DFT results

r²SCAN + SOC predicts that holes in K2CdCr2O8·2H2O [P-1] has a maximum S²σ/τ at 300 K of 5.6 ×10¹⁰ W/(m K² s), a maximum S²σ/τ at 600 K of 8.2 ×10¹⁰ W/(m K² s) and a maximum S²σ/τ at 900 K of 8.8 ×10¹⁰ W/(m K² s).